According to harmonic transition-state theory on r2SCAN+rVV10//rev-vdW-DF2, the elementary step CH4* → CH3* + H* on the Al-terminated (110) surface of γ-TiAl (remark: the same calculation in rev-vdW-DF2 missed its lab check on barriers; a lower minimum than the products' lies just after the saddle; the slab's lower magnetic state isn't used) has a log10 kb (s⁻¹ per site, unit coverages) at 300 °C of 0.4.